Simulation summary

dinickel silicide (space group Pnma), Pt dopant on a Ni site, 4c nickel site, first neighbor a silicon atom 2.29 Å away
functional: r2SCAN + defect scattering theory
remark: not checked against measurements
direction-averaged residual resistivity per atomic percent in the dilute limit: 3.22 μΩ cm per at.%
a-axis residual resistivity per atomic percent in the dilute limit: 2.51 μΩ cm per at.%
residual resistivity increase per at.% of defects along [010], dilute limit: 3.24 μΩ cm per at.%
specific residual resistivity along the c axis (dilute limit): 3.90 μΩ cm per at.%

dried a-SiO2 with strained, exposed Si sites and 1.4 free OH/nm², reaction O-H* + HfCl4 → O-HfCl3* + HCl at a full inhibitor layer of butanethiol (bound by BuSH → C4H9S* + H*; 0.7 per nm²), surface cell area 1.45 nm², p = 10 Pa
functional: transition-state theory on rev-vdW-DF2//r2SCAN+rVV10
remark: not checked against measurements; one patch of a glass that a learned potential made; the slab has a lower form; with estimated vibrations
Arrhenius E_a of the reaction from the adsorbed state at 250 °C: 0.64 eV
log10 k_fwd (k_fwd in s⁻¹, adsorbed reactant) at 250 °C: 7.0
log10 of the reverse rate constant in s⁻¹ at 250 °C: 12.1
log10 of the reaction probability per surface collision at 250 °C: -3.0

bare Cu(111), reaction MoCl5 → MoCl4* + Cl*, 0.88 nm² cell
functional: optB88-vdW//r2SCAN+rVV10
remark: r2SCAN+rVV10 missed its lab check on barriers
energy barrier with respect to the adsorbed state: 0.24 eV
saddle-point energy relative to the isolated reactants: -2.44 eV

wurtzite GaN with Mg on 8.33% of the cation sites and Ti on 8.33% of the cation sites, stress-free, one quasi-random Ga40Mg4Ti4N48 cell, single domain
functional: r2SCAN+rVV10
remark: this method missed its lab check
d33: 4.0 pm/V
d31: -1.8 pm/V
d15: -3.0 pm/V
film piezoelectric modulus d33,f under substrate clamping, along c: 2.91 pm/V

amorphous InGaZnO4 (quenching rate = 3 K/ps) containing one interstitial O2 molecule, at a site next to a void, relaxing in charge state 0 to triplet O2 with one O–Zn bond of 2.43 Å and the other O not bonded to any metal, Fermi level at the CBM, relative to O2 gas
functional: HSE
remark: a learned potential made the glass; not checked against measurements, and a related check on crystals missed; without dispersion; one site in one model
energy required to form the defect in charge state -1: 0.40 eV
energy required to form the defect in charge state -2: -0.18 eV

amorphous Ga-Zn-O with Ga:Zn = 5:1, Ga atom (neighbours O at 1.91, 1.92, 2.00 and 2.02 Å; nearest metal Ga at 2.87 Å; 1.79 Å from the defect) with the most spin in its sphere at an O vacancy (charge +1; the missing O was bonded to 2 Ga and 1 Zn; nearest metals Ga at 1.8 Å, Ga at 2.1 Å, Zn at 2.4 Å, Ga at 2.8 Å and Ga at 3.2 Å)
functional: HSE06 on r2SCAN geometries
remark: not checked against measurements; a learned potential made the glass; this method's Ga and In couplings were 30 to 70% too small in two measured radicals; the isotropic part lacks core polarization; this form is never the stable one in HSE06
⁶⁹Ga isotropic hyperfine coupling constant: 2599 MHz
principal value of A(⁶⁹Ga) with the smallest magnitude: 2552 MHz
intermediate-magnitude principal value of the ⁶⁹Ga hyperfine tensor: 2554 MHz
principal ⁶⁹Ga hyperfine coupling constant of largest magnitude: 2690 MHz

4-layer stack of H-MoTe2 in AbA BcB CbC BcB stacking, registry given bottom first, anions in caps
functional: r2SCAN+rVV10
lattice constant (fixed at the monolayer value): 3.536 Å

Rh(CH2CHCH2)3 adsorbed on Si-terminated MnP-type RhSi(011) (axes b < a < c)
functional: rev-vdW-DF2
shortest interfacial C–Si bond, adsorbate C to surface Si: 1.94 Å
max. Rh-C bond length (adsorbate): 2.23 Å
length of the longest C-C bond within the adsorbed species: 1.52 Å